Calculated properties

At the LAK level, the (010) surface of SnGe2SeTe2 in Cm (8.4 Å film) shows an electron affinity χ of 3.94 eV.
At the HSE06+D3 level, an ultrathin sheet of CaI$_{2}$ in #166 (2 layers) shows an electron affinity χ of 2.45 eV.
According to DFT-LDA, the (100) tetragonal YOCl surface (9.7 Å film) has an electron affinity χ of 2.02 eV.
According to HSE06 hybrid DFT, the (110) Ca$_{2}$Cr$_{3}$O$_{8}$ surface in #12 (15.3 Å film) (remark: doubtful: the cells may be in different spin or electronic states, so their differences needn't come from the stated change) has an electron affinity χ of 4.31 eV.
According to HSE06 hybrid DFT, the (110) SnTe$_{2}$ surface in #205 (7.9 Å film) (remark: doubtful: this k-mesh is coarse for a metal) has an electron affinity χ of 4.33 eV.
At the SCAN level, a neutral S-on-Ti antisite in a sheet of TiS3 (32-atom cell) (remark: doubtful) shows an electron affinity χ of 5.02 eV.
According to DFT (PBEsol), the (11-20) ordered Mg$_{0.2}$Cd$_{0.2}$Zn$_{0.6}$Te surface in #160 (6.6 Å film) has an electron affinity χ of 3.68 eV.
According to HSE06 hybrid DFT, the (100) Li$_{3}$UO$_{4}$ surface in #139 (8.9 Å film) has an electron affinity χ of 1.43 eV.
According to DFT-LDA, a Te substitutional on Se (site 1 of 2) in a sheet of Sb$_{2}$Se$_{3}$ (1 in 18) (remark: doubtful: the result may have an error that comes from the set-up or the analysis) has an electron affinity χ of 4.09 eV.
At the r2SCAN meta-GGA level, the (010) Ge$_{3}$Se$_{4}$ surface in #12 (7.4 Å film) shows an electron affinity χ of 4.61 eV.
According to HSE06 hybrid DFT, the (100) surface of TlCuBiCl6 in C2 (10.4 Å film) has an electron affinity χ of 5.57 eV.
According to HSE06@PBE, the (100) ordered Ga$_{0.5}$Al$_{0.5}$N surface in #29 (10.9 Å film) has an electron affinity χ of 3.10 eV.
According to HSE12s, an ultrathin sheet of AlOCl in #29 (2 layers) has an electron affinity χ of 3.37 eV.
At the PBEsol+D3 level, the (110) CsIF surface in #139 (9.3 Å film) shows an electron affinity χ of 3.06 eV.
According to HSE06 hybrid DFT, the (11-20) MgCN$_{2}$ surface in #166 (4.9 Å film) has an electron affinity χ of 1.62 eV.
At the r2SCAN meta-GGA level, an ultrathin sheet of ordered InTe$_{0.5}$S$_{0.5}$ (remark: doubtful) shows an electron affinity χ of 4.66 eV.
According to optB88-vdW, the (11-20) NiAu$_{2}$Sb$_{6}$ surface in #162 (6.8 Å film) has an electron affinity χ of 4.89 eV.
According to HSE06+D3, an ultrathin sheet of Sc$_{2}$S$_{3}$ in #164 (1 layer) has an electron affinity χ of 4.73 eV.
At the HSE12 level, the (010) SrZnO$_{2}$ surface in #62 (6.6 Å film) shows an electron affinity χ of 2.56 eV.
At the DFT (PBEsol) level, the (101) surface of MgZrN2 in I41/amd (12.0 Å film) shows an electron affinity χ of 3.10 eV.
According to HISS, the (11-20) RbMgCrBr$_{6}$ surface in #149 (6.6 Å film) has an electron affinity χ of 5.21 eV.
According to r2SCAN+D3(BJ)-ATM, an ultrathin sheet of AlPSiS in #156 (1 layer) (remark: doubtful) has an electron affinity χ of 4.28 eV.
According to DFT (PBEsol), the (100) Rb$_{2}$KOCl surface in #63 (8.2 Å film) has an electron affinity χ of 1.32 eV.
At the DFT (PBEsol) level, the (001) Pb$_{2}$O$_{3}$ surface in #14 (3.6 Å film) shows an electron affinity χ of 4.60 eV.
At the HSE06 hybrid DFT level, the (010) ordered Sc$_{2}$S$_{2.5}$Se$_{0.5}$ surface in #12 (3.7 Å film) shows an electron affinity χ of 4.04 eV.
According to DFT (PBEsol), the (11-20) SrIn$_{2}$N$_{2}$ surface in #194 (7.0 Å film) has an electron affinity χ of 3.02 eV.
At the mBEEF level, the (11-20) ZnWN$_{2}$ surface in #194 (4.3 Å film) shows an electron affinity χ of 3.99 eV.
According to N12, the (001) surface of CdSe in P42/mnm (6.5 Å film) has an electron affinity χ of 3.86 eV. In experiments on CdSe (hexagonal, P63mc), the electron affinity is 4.95 eV.
At the HSE06 hybrid DFT level, the (100) Ba$_{2}$SrFeO$_{6}$ surface in #87 (11.8 Å film) (remark: doubtful) shows an electron affinity χ of 4.10 eV.
According to r2SCAN+rVV10, an ultrathin sheet of GeSSe in #14 (1 layer) has an electron affinity χ of 3.65 eV.
According to HSE06 hybrid DFT, the (100) GdCrO$_{3}$ surface in #62 (11.0 Å film) (remark: not the ground state) has an electron affinity χ of 2.66 eV.
According to DFT (PBEsol), the (010) surface of GaAl3N2P2 in Cm (8.6 Å film) has an electron affinity χ of 3.96 eV.